First-principles data

Q: What does r2SCAN give for the alpha-WSi2 (101) surface (remark: on (101), nearest to Si, at a higher saddle than the lowest, with the bond at 1.22 Å)?
A: The transition-state energy for splitting CO2 in r2SCAN is 0.71 eV.

Task: estimate the r2SCAN result for the (11-20) surface of ScGaO3 in P63cm.
Answer: ionization energy 6.68 eV

Task: estimate the r2SCAN result for ytterbium iron oxide (Yb2Fe3O7) in No. 194.
Answer: density 7.08 g/cm³, cohesive energy 5.55 eV/atom and states at Fermi level 0.82 per eV per atom

Task: estimate the HSE06 result for cadmium uranium oxide (Cd2UO5) in No. 15.
Answer: bulk modulus in HSE06 100 GPa, shear modulus in HSE06 29 GPa and Young's modulus in HSE06 79 GPa

Task: estimate the r²SCAN+rVV10 result for a neutral Al vacancy in La2AlTe in Cmcm (Al-rich).
Answer: formation energy 1.93 eV

Q: What does r²SCAN+rVV10, against HSE06's band edges give for the C_N defect in SbN9 in No. 2?
A: The defect's acceptor level, above the valence-band top is 1.05 eV and the defect's deepest level, from the nearer band edge is 1.05 eV.

Task: estimate the r2SCAN result for MoBa16Ge16Si15 in No. 146.
Answer: magnetic moment 0.00 μB per atom

Task: estimate the r²SCAN+rVV10 result for In2ZnTeS3 in No. 156.
Answer: magnetic moment 0.00 μB per atom

Q: What does r²SCAN+rVV10 give for the GaSbO4 (010) surface in No. 65?
A: The semilocal electron affinity is 6.28 eV and the semilocal ionisation energy is 8.19 eV.

Task: estimate the r2SCAN result for the full-Heusler InZrNi2 (110) surface (no spin).
Answer: surface energy 1.62 J/m²

Task: estimate the r2SCAN result for rutile RhO2 (remark: the magnetic order is undecided).
Answer: largest atomic moment 0.33 μB, magnetisation 0.27 T, size of the spin polarisation at Fermi level 22 % and lead of parallel spins over the best other order 1 meV per magnetic atom

Task: estimate the BEEF-vdW result for calcium gold antimonide (Ca2Au6Sb) in No. 164 (compare: mixture).
Answer: formation energy in BEEF-vdW -0.526 eV per atom, spread of the formation energy over BEEF-vdW's ensemble 0.104 eV per atom, spread of the energy above the mixture of its competing phases 28 meV per atom and share of the ensemble in which it lies below the mixture of its competing phases 33 %